Simulation summary

compound; space group; system; theory; μ_Ni in the PAW sphere at defect charge state q = -2 [μ_B]
rhombohedral PZT 50/50; R3m, #160; Ni_Ti center; r2SCAN meta-GGA; 1.66